DFT results

Compound & System & Method & Remark & Result \\
\hline
bare W(110) & reaction MoO2Cl2 → MoO2Cl* + Cl* at a full inhibitor layer of bis(dimethylamino)dimethylsilane (bound by SiMe2(NMe2)2 → SiC4H12N* + C2H6N*; 1.3 per nm²), 1.48 nm² cell, gas at 10 Pa & transition-state theory on optB88-vdW//r²SCAN+rVV10 & not checked against measurements; an upper limit; other bonds change too; with estimated vibrations & log10 of the net rate per site in s⁻¹ at 250 °C, for this reaction in the absence of competing ones 4.2; log10 of the net rate per site in s⁻¹ at 400 °C, for this reaction in the absence of competing ones 4.2; log10 of the net rate per site in s⁻¹ at 550 °C, for this reaction in the absence of competing ones 4.1 \\
amorphous SiO$_2$ surface with an OH density of 4.1 nm⁻² & reaction [C11H19O2]* + HfCp(NMe2)3 → NMe2* + [C11H19O2]Hf(C5H5)(NMe2)2 (HfCp(NMe2)3 = (cyclopentadienyl)tris(dimethylamido)hafnium) at a full inhibitor layer of 2,2,6,6-tetramethyl-3,5-heptanedione (enol) (bound by Hthd + OH* → C11H19O2* + H2O; 1.4 per nm²), 1.45 nm² periodic slab, gas held at 10 Pa & transition-state theory on ωB97M-V//r²SCAN+rVV10 & not checked against measurements; from a constrained structure, not a true saddle; one patch of a glass that a learned potential made; the final products' energy is unknown; the reference layer relaxed to a lower form; the slab has a lower form; with estimated vibrations & log10 of the net rate per site in s⁻¹ at 150 °C, for this reaction in the absence of competing ones -44.2; log10 of the net rate per site in s⁻¹ at 250 °C, for this reaction in the absence of competing ones -36.8; log10 of the net rate per site in s⁻¹ at 350 °C, for this reaction in the absence of competing ones -31.8 \\
amorphous Al$_2$O$_3$ surface with an OH density of 7.2 nm⁻² & reaction Mo(CO)6 → Mo(CO)5* + CO at a full inhibitor layer of aniline (bound by aniline + OH* → C6H6N* + H2O; 4.5 per nm²), 1.11 nm² periodic slab, gas held at 10 Pa & transition-state theory on HSE06-D3(BJ)//r²SCAN+rVV10 & not checked against measurements; from a constrained structure, not a true saddle; one patch of a glass that a learned potential made; the final products' energy is unknown; the slab has a lower form; with estimated vibrations & log10 of the net rate per site in s⁻¹ at 150 °C, for this reaction in the absence of competing ones -91.2; log10 of the net rate per site in s⁻¹ at 250 °C, for this reaction in the absence of competing ones -73.8; log10 of the net rate per site in s⁻¹ at 350 °C, for this reaction in the absence of competing ones -62.0 \\
monoclinic ZrO$_2$(-111), hydroxylated (4.5 bridging OH per nm²) & reaction O-H* + HfCl4 → O-HfCl3* + HCl at a full inhibitor layer of butylphosphonic acid (bound by BuPO3H2 + OH* → PC4H10O3* + H2O; 4.5 per nm²), 1.33 nm² periodic slab, gas held at 10 Pa & transition-state theory on r²SCAN+rVV10 & not checked against measurements; from a constrained structure, not a true saddle; the final products' energy is unknown; the reference layer relaxed to a lower form; with estimated vibrations & log10 of the net rate per site in s⁻¹ at 150 °C, for this reaction in the absence of competing ones -43.9; log10 of the net rate per site in s⁻¹ at 250 °C, for this reaction in the absence of competing ones -33.6; log10 of the net rate per site in s⁻¹ at 350 °C, for this reaction in the absence of competing ones -28.2 \\
amorphous HfO$_2$ surface with an OH density of 6.7 nm⁻² & reaction O-[C6H15Si]* + HfCp(NMe2)3 → O-Hf(C5H5)(NMe2)2* + [C6H15Si]NMe2 (HfCp(NMe2)3 = (cyclopentadienyl)tris(dimethylamido)hafnium) at a full inhibitor layer of butyl(dimethylamino)dimethylsilane (bound by SiMe2(nBu)(NMe2) + H* → SiC6H15* + C2H7N; 2.5 per nm²), less one molecule per cell,, 1.19 nm² periodic slab, gas held at 10 Pa & transition-state theory on r²SCAN+rVV10 & not checked against measurements; from a constrained structure, not a true saddle; one patch of a glass that a learned potential made; the final products' energy is unknown; with estimated vibrations & log10 of the net rate per site in s⁻¹ at 150 °C, for this reaction in the absence of competing ones -38.7; log10 of the net rate per site in s⁻¹ at 250 °C, for this reaction in the absence of competing ones -32.4; log10 of the net rate per site in s⁻¹ at 350 °C, for this reaction in the absence of competing ones -28.2 \\
amorphous Si3N4 with 4.3 NH2 and 4.3 NH per nm² & reaction pyrrole → NC4H4* + H* (by N-H scission, opening one of the surface's Si-N bonds), 1.16 nm² cell, gas at 10 Pa & transition-state theory on optB88-vdW//r²SCAN+rVV10 & r2SCAN+rVV10 missed its lab check on sticking probabilities; a lower path may exist; its edge-sharing tetrahedra may be unusually reactive; one patch of a glass that a learned potential made; the product can fall back, so it assumes a further step that takes 1 s; the slab has a lower form & log10 of the net rate per site in s⁻¹ at 150 °C, for this reaction in the absence of competing ones -7.2; log10 of the net rate per site in s⁻¹ at 250 °C, for this reaction in the absence of competing ones -6.7; log10 of the net rate per site in s⁻¹ at 350 °C, for this reaction in the absence of competing ones -7.7; log10 of the net rate per site in s⁻¹ at 450 °C, for this reaction in the absence of competing ones -8.4 \\
amorphous Ta$_2$O$_5$ surface with an OH density of 4.7 nm⁻² & reaction O-H* + HfCl4 → O-HfCl3* + HCl at a full inhibitor layer of butylphosphonic acid (bound by BuPO3H2 + OH* → PC4H10O3* + H2O; 4.7 per nm²), less one molecule per cell,, 1.27 nm² periodic slab, gas held at 10 Pa & transition-state theory on r²SCAN+rVV10 & not checked against measurements; an unconfirmed saddle; one patch of a glass that a learned potential made; the reference layer relaxed to a lower form; the slab has a lower form; with estimated vibrations & log10 of the net rate per site in s⁻¹ at 150 °C, for this reaction in the absence of competing ones -12.7; log10 of the net rate per site in s⁻¹ at 250 °C, for this reaction in the absence of competing ones -7.8; log10 of the net rate per site in s⁻¹ at 350 °C, for this reaction in the absence of competing ones -4.7 \\
clean ruthenium (0001) surface & reaction [C2H5O]* + Ru(tmm)(CO)3 → [C2H5O]Ru(tmm)(CO)2* + CO (Ru(tmm)(CO)3 = tricarbonyl(trimethylenemethane)ruthenium) at a full inhibitor layer of ethanol (bound by EtOH → C2H5O* + ½ H2; 5.7 per nm²), less one molecule per cell,, 1.57 nm² periodic slab, gas held at 10 Pa & transition-state theory on optB88-vdW//r²SCAN+rVV10 & not checked against measurements; from a constrained structure, not a true saddle; the top may be a constrained point on the way into the layer; with estimated vibrations & log10 of the net rate per site in s⁻¹ at 150 °C, for this reaction in the absence of competing ones -2.1; log10 of the net rate per site in s⁻¹ at 250 °C, for this reaction in the absence of competing ones -2.0; log10 of the net rate per site in s⁻¹ at 350 °C, for this reaction in the absence of competing ones -1.9 \\
bare TiN(100) & reaction ZnEt2 → C4H9Zn* + H* (by C-H scission, on the surface's metal atoms; ZnEt2 = diethylzinc), 1.16 nm² cell, gas at 10 Pa & transition-state theory on optB88-vdW//r²SCAN+rVV10 & r2SCAN+rVV10 missed its lab check on sticking probabilities; assumes that the H is carried off & log10 of the net rate per site in s⁻¹ at 150 °C, for this reaction in the absence of competing ones -8.0; log10 of the net rate per site in s⁻¹ at 250 °C, for this reaction in the absence of competing ones -6.6; log10 of the net rate per site in s⁻¹ at 350 °C, for this reaction in the absence of competing ones -5.6; log10 of the net rate per site in s⁻¹ at 450 °C, for this reaction in the absence of competing ones -4.9 \\
wurtzite CoO(0001) with 5.7 bridging OH per nm² (a model of native cobalt oxide) & reaction [C4H9S]* + Hf(NMe2)4 → NMe2* + [C4H9S]Hf(NMe2)3 (Hf(NMe2)4 = tetrakis(dimethylamido)hafnium) at a full inhibitor layer of butanethiol (bound by BuSH + OH* → C4H9S* + H2O; 5.7 per nm²), 1.40 nm² periodic slab, gas held at 10 Pa & transition-state theory on rev-vdW-DF2//r²SCAN+rVV10 & not checked against measurements; from a constrained structure, not a true saddle; the final products' energy is unknown; this method nearly closes the oxide's gap; with estimated vibrations & log10 of the net rate per site in s⁻¹ at 150 °C, for this reaction in the absence of competing ones -101.3; log10 of the net rate per site in s⁻¹ at 250 °C, for this reaction in the absence of competing ones -82.9; log10 of the net rate per site in s⁻¹ at 350 °C, for this reaction in the absence of competing ones -70.5 \\
NH$_2$- and H-passivated Si(100)-(2×1) with one of each on every dimer and the NH$_2$ groups lined up on a single side of the row & reaction Si-H* + SiMe3(NMe2) → Si-SiMe3* + HNMe2 (SiMe3(NMe2) = (dimethylamino)trimethylsilane), 1.18 nm² periodic slab, gas held at 10 Pa & transition-state theory on ωB97M-V//r²SCAN+rVV10 & r2SCAN+rVV10 missed its lab check on sticking probabilities; a higher saddle may lie on the way; the saddle covers only part of the step; with estimated vibrations & log10 of the net rate per site in s⁻¹ at 150 °C, for this reaction in the absence of competing ones -16.0; log10 of the net rate per site in s⁻¹ at 250 °C, for this reaction in the absence of competing ones -13.6; log10 of the net rate per site in s⁻¹ at 350 °C, for this reaction in the absence of competing ones -11.9; log10 of the net rate per site in s⁻¹ at 450 °C, for this reaction in the absence of competing ones -10.7 \\
amorphous TiO2 with 4.1 OH per nm² & reaction SiMe2(NMe2)2 → SiMe2(NMe2)* + NMe2* (SiMe2(NMe2)2 = bis(dimethylamino)dimethylsilane), 1.46 nm² cell, gas at 10 Pa & transition-state theory on HSE06-D3(BJ)//r²SCAN+rVV10 & r2SCAN+rVV10 missed its lab check on sticking probabilities; a lower path may exist; one patch of a glass that a learned potential made; the product can fall back, so it assumes a further step that takes 1 s; with estimated vibrations & log10 of the net rate per site in s⁻¹ at 150 °C, for this reaction in the absence of competing ones -3.3; log10 of the net rate per site in s⁻¹ at 250 °C, for this reaction in the absence of competing ones -4.3; log10 of the net rate per site in s⁻¹ at 350 °C, for this reaction in the absence of competing ones -6.5; log10 of the net rate per site in s⁻¹ at 450 °C, for this reaction in the absence of competing ones -8.1 \\
Cu$_2$O(100) with 5.6 bridging OH per 100 Å² (model for the native oxide on copper) & reaction BuPO3H2 → O2P(OH)Bu* + H* (by O-H scission; BuPO3H2 = butylphosphonic acid), 1.43 nm² periodic slab, gas held at 10 Pa & transition-state theory on r²SCAN+rVV10 & this method missed its lab check on sticking probabilities; a lower path may exist; the product can fall back, so it assumes a further step that takes 1 s; with estimated vibrations & log10 of the net rate per site in s⁻¹ at 150 °C, for this reaction in the absence of competing ones 1.3; log10 of the net rate per site in s⁻¹ at 250 °C, for this reaction in the absence of competing ones 0.0; log10 of the net rate per site in s⁻¹ at 350 °C, for this reaction in the absence of competing ones -2.7; log10 of the net rate per site in s⁻¹ at 450 °C, for this reaction in the absence of competing ones -4.6 \\
clean molybdenum (110) surface & reaction HfCl4 → HfCl4* (between the inhibitors) at a full inhibitor layer of 3-hexyne (bound by hexyne → C6H9* + ½ H2; 3.3 per nm²), less one molecule per cell,, 1.54 nm² periodic slab, gas held at 10 Pa & transition-state theory on r²SCAN+rVV10 & not checked against measurements; from a constrained structure, not a true saddle; the top may be a constrained point on the way into the layer; with estimated vibrations & log10 of the net rate per site in s⁻¹ at 150 °C, for this reaction in the absence of competing ones 2.9; log10 of the net rate per site in s⁻¹ at 250 °C, for this reaction in the absence of competing ones 2.3; log10 of the net rate per site in s⁻¹ at 350 °C, for this reaction in the absence of competing ones 2.0 \\
clean copper (111) surface & reaction [C6H13S]* + Ru(tmm)(CO)3 → [C6H13S]Ru(tmm)(CO)2* + CO (Ru(tmm)(CO)3 = tricarbonyl(trimethylenemethane)ruthenium) at a full inhibitor layer of hexanethiol (bound by HexSH → C6H13S* + ½ H2; 6.1 per nm²), less one molecule per cell,, 1.48 nm² periodic slab, gas held at 10 Pa & transition-state theory on rev-vdW-DF2//r²SCAN+rVV10 & not checked against measurements; a structure isn't fully relaxed; from a constrained structure, not a true saddle; the final products' energy is unknown; with estimated vibrations & log10 of the net rate per site in s⁻¹ at 150 °C, for this reaction in the absence of competing ones -37.7; log10 of the net rate per site in s⁻¹ at 250 °C, for this reaction in the absence of competing ones -30.6; log10 of the net rate per site in s⁻¹ at 350 °C, for this reaction in the absence of competing ones -25.8 \\